Computed values

SnZrPtSTe4Se (space group Cm) | PBEsol (remark: doubtful: the cell and its end members may not have kept one structure) | energy of mixing from SnPt2STe4Se and SnZr2STe4Se in the Cm structure 8.776 meV/atom
MoPAs (space group C2/m) | LDA | density of states within about 0.2 eV of the Fermi level 0.272 states/eV per atom
CuBiSF2 (space group Cmcm) | PET-OMAD-S (machine-learned potential) | volume 17 Å³ per atom
Au3InSb2 (space group I4/mmm) | LDA | density of states within about 0.2 eV of the Fermi level 0.417 states/eV per atom
WTa2Nb4 (space group C2/m) | r2SCAN | volume 18 Å³ per atom
B5N4P (space group Imm2) | TM | calculated band gap 0.5 eV
Hg2As3Br (space group C2/c), Al substituting for Hg, 1 in 12 | r2SCAN | substitution energy -0.3 eV
Ir3NiSi2 (space group P-4m2), neutral Ir_Si, vs. pure elements, 24 atoms/cell | HSE06 (remark: doubtful: it includes the strain energy of another functional's geometry) | formation energy 4.0 eV
CdGeN2 (space group I-42d), (110) surface, 5.2 Å film | vdW-DF-C09 | electron affinity 4.3 eV
nickel monosilicide (NiSi) (space group Pmmn), Zn_Si, 1 of 16 replaced | r2SCAN | substitution energy 0.2 eV
delafossite ScAgO2 (space group R-3m), (11-20) surface, film 6.4 angstroms in thickness | r2SCAN+D3(BJ) | ionization potential 4.9 eV
Gd2CoAl4Ge2 (space group I4/mmm), (001) surface, 9.7 Å film | HSE06 | density of states within about 0.2 eV of the Fermi level 0.358 states/eV per atom | largest spin moment on one atom 7.186 μB